With LAK on r2SCAN geometries, we obtain for an O atom (bonded to 3 Ga; 3.84 Å from the defect) at an O vacancy holding one H (charge +1; as H on metal; the missing O was bonded to 3 In and 1 Ga; nearest metals In at 2.2 Å, Ga at 2.3 Å, In at 2.3 Å, In at 2.7 Å and Ga at 3.6 Å) in amorphous-phase InGaZnO4 (remark: such values missed their lab check; a learned potential made the glass) a NQCC C_Q for ¹⁷O of 5.93 MHz.